Within scalar-relativistic r2SCAN, an isolated Zn⁰–Mo⁰ atom pair (lowest electronic state found, positive when Mo carries the partial positive charge) is found to have a μ at 1.3 Å separation of 4.26 D, a μ at 1.4 Å separation of 3.95 D, a μ at 1.5 Å separation of 2.66 D, a μ at 1.6 Å separation of 2.51 D, a μ at 1.8 Å separation of 0.38 D and a μ at 2 Å separation of 0.48 D.

CH3CH/Ru(10-15) was studied in RPBE//rev-vdW-DF2 (remark: the same calculation in rev-vdW-DF2 missed its lab check), where its formation energy referenced to gas-phase CH4 and H2 equals 1.58 eV.